We ran GGA-PBEsol on Ba3La6CoCu2 in P-31m and found that its E_f is 0.07 eV/atom.

When rhombohedral Lu₆TeO₁₂ in R-3 is calculated with HSE06, the E_f is -3.25 eV/atom.

We ran MACE-MPA-0 (machine-learned potential) on tetragonal ordered Ga₀.₅Al₀.₅Te in I4/mcm and found that its E_f is -0.36 eV/atom.

We ran LDA on Ag2ZnSnSe3Te in Cm and found that its E_f is -0.17 eV/atom.

When rhombohedral TiNb₅Si₃ in R3 is calculated with GGA-PBEsol, the E_f is -0.11 eV/atom.

We ran GGA-PBEsol on tetragonal Nb₂Ir₃ in I4/mmm and found that its E_f is -0.32 eV/atom.

We ran HSE06 on Zr2Nb4TaMoGe4 in I4mm and found that its E_f is -0.52 eV/atom.

When orthorhombic Mo₂NiCuAl₄ in Amm2 is calculated with LDA (remark: doubtful: it includes the strain energy of another functional's geometry), the E_f is -0.25 eV/atom.

We ran PET-MAD-S 1.6 (machine-learned potential) on tetragonal CuGaBr₄ in I-4 and found that its E_f is -0.91 eV/atom.

We ran GGA-PBEsol on tetragonal calcium titanium oxide in P4/mbm and found that its E_f is -3.26 eV/atom. When CaTiO3 (Pnma) is measured, the formation enthalpy is -1658.5 kJ/mol (298 K).

When orthorhombic GaBiTe in Pnma is calculated with GGA-PBEsol, the E_f is -0.18 eV/atom.

We ran SevenNet-l3i5 (machine-learned potential) on tetragonal TiIr₂ in I4₁/amd and found that its E_f is -0.74 eV/atom.

When SrCu2GeO4 in I-42m is calculated with r²SCAN, the E_f is -1.66 eV/atom.

When orthorhombic MoRh in Cmmm is calculated with PET-MAD-S 1.6 (machine-learned potential), the E_f is -0.09 eV/atom.

When rhombohedral SrScS₂ in R-3m is calculated with PET-OMAD-S (machine-learned potential), the E_f is -2.05 eV/atom.

When Ru4Co2PtNi in Amm2 is calculated with LDA (remark: doubtful: it includes the strain energy of another functional's geometry), the E_f is 0.14 eV/atom.